Calculated properties

formula	space group	functional	result
Sr2AuO2Cl	R-3m	GGA-PBEsol	E_f -2.14 eV per atom
monoclinic ZrPtS2Se2	#12	HISS+SOC	calculated bandgap energy 1.24 eV